Simulation summary

1. ordered WGe₀.₂₅Si₁.₇₅ [Amm2, orthorhombic], neutral vacancy on the Si sublattice (site 4 of 5), 36-atom cell, from the pure elements: r2SCAN formation enthalpy 2.54 eV
2. Ti₃Sn [Pm-3m, cubic], neutral vacancy on the Ti sublattice, 32-atom cell, Sn-rich: r2SCAN formation enthalpy 1.26 eV
3. clausthalite (lead(II) selenide), neutral Pb self-interstitial, 32-atom cell, Pb-rich: MS2 (remark: doubtful) formation enthalpy 2.81 eV
4. GeBi4Te7 [P-3m1], neutral Bi vacancy (site 2 of 2), 36-atom cell, from the pure elements: vdW-DF-cx (remark: doubtful: it includes the strain energy of another functional's geometry) formation enthalpy 2.70 eV
5. ZrTi₂N₃ [I4/mmm, tetragonal], neutral vacancy on the N sublattice (next to 5 Ti and 1 Zr), 30-atom cell, from the pure elements: r2SCAN+SOC (remark: doubtful: it includes the strain energy of another functional's geometry) formation enthalpy 3.26 eV
6. A15 triniobium tin [Pm-3n, cubic], neutral Nb-on-Sn antisite defect, 32-atom cell, Sn-rich: r2SCAN formation enthalpy 0.67 eV
7. ordered Mg₀.₅Zn₀.₅Se [P3m1, trigonal], neutral vacancy on the Zn sublattice, 36-atom cell, from the pure elements: WC (remark: doubtful: it includes the strain energy of another functional's geometry) formation enthalpy 3.54 eV
8. columbite titania, neutral vacancy on the O sublattice, 24-atom cell, O-rich: SevenNet-l3i5 (machine-learned potential) formation enthalpy 4.92 eV